Calculated properties

Measurements on VB (Cmcm) find a formation enthalpy of -138.49 kJ/mol (298 K). According to SevenNet-0 (machine-learned potential), VB in Pnma has a formation energy per atom of -0.86 eV per atom.
At the DFT (PBEsol) level, Hf$_{2}$Mn$_{3}$Fe in P6$_{3}$/mmc shows a formation energy per atom of -0.31 eV per atom.